Calculated properties

amorphous HfO2 surface with an OH density of 6.7 nm⁻², inhibitor layer of acetic acid (bound by AcOH + OH* → C2H3O2* + H2O), 1.19 nm² cell, 0.8 molecules per nm² | r²SCAN+rVV10 (remark: one patch of a glass that a learned potential made) | mean d_O-Hf at the adsorbate-surface interface: 2.18 Å | mean charge of a molecule's largest adsorbed fragment from Bader analysis: -0.75 e | supercell dipole moment change from the uninhibited surface, positive when the positive end points to the vacuum: 0.02 e Å